CH3CH2OH* → CH3CHOH* + H* on Cp-precovered Rh(111) (1.9 Cp/nm²), A = 1.57 nm²
functional: rev-vdW-DF2
breaking C-H bond distance at the TS: 1.54 Å
ν‡ (magnitude of the imaginary frequency, fixed slab): 864 cm^-1
net Bader charge on the adsorbate in the activated complex: -0.03 e
ZPE(TS) − ZPE(reactant state): -0.18 eV

non-crystalline HfO2 layer over a non-crystalline InGaZnO4 underlayer, Ga atom (bonded to 4 O at 1.82 to 1.88 Å; 2.7 Å from the defect's centre; 5.8 Å into the amorphous InGaZnO4 from the other interface) at an O vacancy (charge +2; 6.5 Å into the amorphous InGaZnO4 from the interface) in a stack
functional: HSE06 ΔSCF
remark: atoms' shifts narrowly missed their lab check; one small model of the interface
Ga 2p core-level shift (CLS) referenced to the same atom in the defect-free cell: 0.52 eV

clean C54 TiSi2(001) surface, surface Ti atom (bonded to 7 Si, and to O and C of the adsorbate; level with the adsorbate-free surface's top heavy atom) beside reacted Mo(CO)6 (split into C6MoO5 (on Si and Ti) and O (on Si and Ti)), surface coverage 0.64 nm⁻²
functional: PBEsol ΔSCF on r²SCAN+rVV10 geometries
remark: its lab check passed, but had no case like this; the thin slab distorts; the surface is metastable, as it has a lower form; its calibration, in a metal, may not carry over; other products may be lower
Ti 2p3/2 binding energy (referenced to the Fermi level, calibrated to one measured line): 454.00 eV

monoclinic O2Zr, Mg atom occupying a Zr lattice site paired with a N atom occupying an O lattice site, charge 0, spin 1/2, on the O site with 3 Zr at a mean 2.09 Å, about C1 symmetry, nucleus: Zr with 6 O at 2.11 to 2.22 Å and 1 N at 2.24 Å, 2.24 Å from the atom with the most spin
functional: HSE
e²qQ/h (⁹¹Zr): -22.6 MHz
η: 0.79
N↑ − N↓ in the atom's Voronoi cell: -0.007 electrons
site-projected net spin of s character (PAW sphere): -0.003 electrons
p-orbital spin population in the atom's PAW sphere: -0.001 electrons
integrated d spin density inside the atomic PAW sphere: -0.007 electrons